According to HSE06, a Se_Te center (4-fold site) in triclinic Sc3Te4 (space group P-1) (1 of 20 replaced) (remark: doubtful: it includes the strain energy of another functional's geometry) has a substitution energy of -0.73 eV. At the MS-B86bl level, an Ag_Cu center (site 3 of 3) in trigonal Zn3Cu2Ni (space group P-3m1) (1 of 12 replaced) (remark: doubtful: it includes the strain energy of another functional's geometry) shows a substitution energy of 0.33 eV. According to PBEsol, a Nb_Zr center in monoclinic Co3Zr2Si4 (space group P2_1/c) (1 of 8 replaced) has a substitution energy of 0.69 eV. According to PET-OMat-S (machine-learned potential), a Ge_As center (site 2 of 3) in triclinic In6N2PAs3 (space group P1) (1 of 6 replaced) has a substitution energy of 0.97 eV. According to PET-OMAD-S (machine-learned potential), a Ge_Si center (9-fold site) in monoclinic Ir2TaZrSi2 (space group P2_1/m) (1 of 8 replaced) has a substitution energy of 0.85 eV. According to LDA, a Br_F center (6-fold site) in orthorhombic Na2CsF3 (space group Immm) (1 of 15 replaced) (remark: doubtful: it includes the strain energy of another functional's geometry) has a substitution energy of 2.63 eV. At the r2SCAN+SOC level, a Cd_In center in trigonal In3Fe2Hf3 (space group P31m) (1 of 9 replaced) (remark: doubtful: it includes the strain energy of another functional's geometry) shows a substitution energy of 0.45 eV. At the PBEsol level, a Co_In center in zinc-blende indium monoantimonide (space group F-43m) (1 of 16 replaced) (remark: doubtful) shows a substitution energy of 1.64 eV. At the SevenNet-l3i5 (machine-learned potential) level, a Ca_Co center in beta-cobalt metal (1 of 27 replaced) shows a substitution energy of 1.83 eV. At the PBEsol level, a Sn_Bi center (site 2 of 2) in rhombohedral ZrBi2SrO6 (space group R3) (1 of 8 replaced) shows a substitution energy of 0.46 eV. According to r2SCAN+rVV10, a Cd_Fe center in α′-FeCo (1 of 16 replaced) has a substitution energy of 1.55 eV. According to PET-OMat-S (machine-learned potential), a Ni_Pt center (next to 8 Pt and 4 V) in tetragonal Pt3V2 (space group I4/mmm) (1 of 15 replaced) has a substitution energy of 0.52 eV.